Calculated properties

crystal  case  method  remark  E$_{TS}$(covered) − E$_{TS}$(clean), both relative to the gas phase [eV]
reaction MoH2Cp2* → MoHCp2* + H* on Mo(110) precovered with 10.3 CO per nm²  1.75 nm² of surface per periodic cell  r2SCAN+rVV10//rev-vdW-DF2  the same calculation in rev-vdW-DF2 missed its lab check on clean surfaces' barriers  2.98
reaction Rh(acac)(cod)* → Rh(cod)* + acac* on Rh(211) precovered with 5.6 CH3 per nm²  1.78 nm² cell, acac: acetylacetonate, cod: 1,5-cyclooctadiene  rev-vdW-DF2  this method missed its lab check on clean surfaces' barriers; the barrier may be too high, as the path starts above the reactants' lowest state; the clean surface was searched harder than the layer; DFT didn't follow the whole path  2.62
surface reaction Zn(C$_2$H$_5$)$_2$_ads → Zn(C$_2$H$_5$)_ads + C$_2$H$_5$_ads on Ru(0001) with a Zn precoverage of 15.7 × 10¹⁴ atoms/cm²  1.02 nm² of surface per periodic cell  r2SCAN+rVV10//rev-vdW-DF2  the same calculation in rev-vdW-DF2 missed its lab check on clean surfaces' barriers; the clean surface's value is doubtful  0.85
reaction Ir(C2H4)2(Cp)* → Ir(C2H4)2* + (Cp)* on Ir(211) precovered with 5.5 H per nm²  1.82 nm² of surface per periodic cell  RPBE//rev-vdW-DF2  the barrier may be far too high, as the path may not begin at the reactant's lowest pose; the clean surface was searched harder than the layer  3.67
surface reaction SiH$_4$(ads) → SiH$_3$(ads) + H(ads) on Co/Si-terminated CoSi(100) with 13.7 Si adatoms per nm²  1.17 nm² of surface per periodic cell  r2SCAN+rVV10//rev-vdW-DF2  the same calculation in rev-vdW-DF2 missed its lab check on clean surfaces' barriers; the slab's lower magnetic state isn't used; it binds differently on the clean surface; the clean surface's value is doubtful  1.53
reaction NiCp(NO)* → Ni(NO)* + (Cp)* on Ni-terminated δ-Ni2Si(100) (axes b < a < c) precovered with 4.8 I per nm²  1.05 nm² of surface per periodic cell  rev-vdW-DF2  this method missed its lab check on clean surfaces' barriers; the saddle has no imaginary mode on a rigid slab; the clean surface was searched harder than the layer; it binds differently on the clean surface  1.32
SiH$_3$N(CH$_3$)$_2$* → SiH$_2$N(CH$_3$)$_2$* + H* on Ta-precovered, Si-terminated TaSi$_2$(10$\bar{1}$2) (17.7 Ta/nm²)  1.53 nm² of surface per periodic cell  rev-vdW-DF2  this method missed its lab check on clean surfaces' barriers; the layer has a lower arrangement that the search missed; the clean surface's value is doubtful  -1.86
the reaction Al(CH3)2Cl* → Al(CH3)2* + Cl* on Al/Ni-terminated NiAl(110) precovered with 1.2 iPr-dad per nm²  1.64 nm² cell, iPr-dad: 1,4-diisopropyl-1,4-diazabutadiene  RPBE//rev-vdW-DF2  the saddle has no imaginary mode on a rigid slab; the clean surface's cell may differ in width  0.27
reaction SiHCl$_3$* → SiCl$_3$* + H* on Si-terminated CoSi$_2$(111) precovered with 1.3 iPr-amd per nm²  1.49 nm² cell, iPr-amd: N,N'-diisopropylacetamidinate  optB88-vdW//rev-vdW-DF2  the same calculation in rev-vdW-DF2 missed its lab check on clean surfaces' barriers; the clean surface's cell may differ in width  0.13
SiH$_3$CH$_3$(ads) → CH$_3$(ads) + SiH$_3$(ads) on Si-terminated WSi$_2$(112) (tetragonal phase) precovered with 18.5×10¹⁴ W atoms/cm²  1.24 nm² of surface per periodic cell  rev-vdW-DF2  this method missed its lab check on clean surfaces' barriers; the layer is metastable; only an estimate, as no saddle converged; it binds differently on the clean surface; further bonds break past the saddle  -3.70
SiH$_3$CH$_3$* dissociation to CH$_3$* and SiH$_3$* on the Si-terminated Mo$_3$Si(110) surface at a precoverage of 5.9 I nm⁻²  1.35 nm² of surface per periodic cell  rev-vdW-DF2  this method missed its lab check on clean surfaces' barriers; the layer rearranges into a higher form than its reference, and a lower one may exist; it binds differently on the clean surface  1.85